Calculated properties

Within MACE-MPA-0 (machine-learned potential), Zr3Mo3GaSn [R3] (+1.5% strain applied along the [1-100] axis) is found to have an E_strained − E_unstrained of 2.105 meV atom⁻¹ and a tension-positive uniaxial stress of 2.455 GPa.
Within PBEsol, ScHfFe4 [F-43m] (biaxial ε∥ = +1.5%, (110) plane) (remark: doubtful) is found to have an E_strained − E_unstrained of 5.141 meV atom⁻¹.
Within SevenNet-l3i5 (machine-learned potential), WZ InP (-0.8% strain applied along the [1-100] axis) is found to have an E_strained − E_unstrained of 0.499 meV atom⁻¹ and a tension-positive uniaxial stress of -0.766 GPa.
Ti2CGe MAX phase [P6_3/mmc] (+2% strain applied along the [0001] axis) was studied in SevenNet-l3i5 (machine-learned potential), where its E_strained − E_unstrained equals 2.623 meV atom⁻¹ and its tension-positive uniaxial stress equals 3.133 GPa.
rhombohedral perovskite LaAlO3 (+3% biaxial (11-20) strain at constant perpendicular cell length) was studied in CHGNet 0.3.0+D3(BJ) (machine-learned potential), where its E_strained − E_unstrained equals 24.27 meV atom⁻¹ and its mean in-plane normal stress in the tension-positive convention equals 11.29 GPa.
ordered Al0.2Sc0.8N [R-3m] (biaxial ε∥ = -1%, (0001) plane) was studied in PET-OMat-S (machine-learned potential), where its E_strained − E_unstrained equals 3.288 meV atom⁻¹ and its mean in-plane normal stress in the tension-positive convention equals -4.907 GPa.
An isolated sheet of HfS3 (biaxial in-plane strain ε = +0.8%) was studied in r2SCAN, where its E_strained − E_unstrained equals 1.115 meV atom⁻¹ and its average in-plane stress (tensile positive) equals 1.087 N/m.
Within PET-OMAD-S (machine-learned potential), Sc4Mn7Al [P-3m1] (uniaxial [11-20] strain of -3%, laterally clamped) is found to have an E_strained − E_unstrained of 8.771 meV atom⁻¹ and a tension-positive uniaxial stress of -7.006 GPa.
ordered NaCl0.75Br0.25 [I4/mmm] (+1.5% biaxial (100) strain at constant perpendicular cell length) was studied in PBE, where its E_strained − E_unstrained equals 1.193 meV atom⁻¹ and its mean in-plane normal stress in the tension-positive convention equals 0.779 GPa.
Within EAM (force field), Zr4Al3 [P6/mmm] (biaxial ε∥ = -2.4%, (0001) plane) (remark: doubtful: it relaxed to a cell whose proportions differ from the given one's by over 8%) is found to have an E_strained − E_unstrained of 13.08 meV atom⁻¹ and a mean in-plane normal stress in the tension-positive convention of -4.369 GPa.
Within MACE-MPA-0+D3(BJ) (machine-learned potential), Cs3ZnCl5 [I4/mcm] (-1.5% uniaxial strain along [110]) is found to have an E_strained − E_unstrained of 0.372 meV atom⁻¹ and a tension-positive uniaxial stress of -0.234 GPa.
Zr2CN [P4/mmm] (+0.75% strain applied along the [100] axis) was studied in PET-MAD-S 1.6 (machine-learned potential), where its E_strained − E_unstrained equals 0.699 meV atom⁻¹ and its tension-positive uniaxial stress equals 2.452 GPa.
Within PET-MAD-S 1.6 (machine-learned potential), Ti2HfCN2 [Imm2] (uniaxial [100] strain of +1%, laterally clamped) is found to have an E_strained − E_unstrained of 1.457 meV atom⁻¹ and a tension-positive uniaxial stress of 4.402 GPa.
Bi2S3 [R-3m] (+0.75% biaxial strain in the (0001) plane) was studied in rev-vdW-DF2, where its E_strained − E_unstrained equals 0.806 meV atom⁻¹ and its mean in-plane normal stress in the tension-positive convention equals 0.697 GPa.
Within PBEsol, Li4PCl [R-3m] (biaxial ε∥ = -4.5%, (0001) plane) is found to have an E_strained − E_unstrained of 20.74 meV atom⁻¹ and a mean in-plane normal stress in the tension-positive convention of -4.267 GPa.
Within LDA, AlSiGeTaO8 [I-4m2] (+1% biaxial (001) strain at constant perpendicular cell length) is found to have an E_strained − E_unstrained of 3.104 meV atom⁻¹ and a mean in-plane normal stress in the tension-positive convention of 5.458 GPa.
Sr2TiRuO6 [P4/mmm] (biaxial ε∥ = +1.2%, (100) plane) was studied in PET-OMat-S (machine-learned potential), where its E_strained − E_unstrained equals 3.323 meV atom⁻¹ and its mean in-plane normal stress in the tension-positive convention equals 3.530 GPa.
Within MACE-MPA-0 (machine-learned potential), YScNi2Ga10 [Pmmm] ([100], [001] shear strain component = +3%) is found to have an E_strained − E_unstrained of 1.932 meV atom⁻¹ and a τ of 1.207 GPa.
Pb2HfTiO6 [Pmm2] (-3% biaxial strain in the (001) plane, other dimensions held) was studied in PBE, where its E_strained − E_unstrained equals 27.78 meV atom⁻¹ and its mean in-plane normal stress in the tension-positive convention equals -10.99 GPa.
SnGe5 [C2/m] (+1% biaxial strain in the (001) plane, other dimensions held) was studied in LDA, where its E_strained − E_unstrained equals 2.319 meV atom⁻¹ and its mean in-plane normal stress in the tension-positive convention equals 1.522 GPa.
Bi2O2Se [I4/mmm] (-4.5% uniaxial strain along [001], other dimensions held) was studied in PBEsol, where its E_strained − E_unstrained equals 16.86 meV atom⁻¹ and its tension-positive uniaxial stress equals -6.633 GPa.
Within SevenNet-l3i5 (machine-learned potential), L10 PtZn (biaxial ε∥ = +0.5%, (001) plane) is found to have an E_strained − E_unstrained of 0.434 meV atom⁻¹ and a mean in-plane normal stress in the tension-positive convention of 0.937 GPa.
Cu2NiO3 [P42/mmc] (-1.2% uniaxial strain along [110]) was studied in PET-MAD-S 1.6 (machine-learned potential), where its E_strained − E_unstrained equals 0.181 meV atom⁻¹ and its tension-positive uniaxial stress equals -0.504 GPa.
Ba2SrTi3O9 [Pmm2] (-1% uniaxial strain along [010]) was studied in rigid-ion Morse (force field) (remark: doubtful), where its E_strained − E_unstrained equals 0.584 meV atom⁻¹ and its tension-positive uniaxial stress equals -1.498 GPa.